Simulation summary

clean Si(001)-2×1 at an in-plane strain of −1.5%, reaction Ga (adatom) + Si (top layer) → Ga (top layer) + Si (adatom) (an adatom's exchange into the top layer), 2.29 nm² slab cell
functional: HSE06-D3(BJ)//r2SCAN+rVV10
remark: not checked against measurements; its electronic state is in doubt
energy barrier: 1.79 eV
barrier for the reverse reaction: 1.09 eV